First-principles data

At the DFT-LDA level, Ga3Al2InSe5S in Cm (remark: doubtful: it includes the strain energy of another functional's geometry) shows a ΔE_mix vs. Cm InGa5Se5S and Cm InAl5Se5S of -5.893 meV per atom.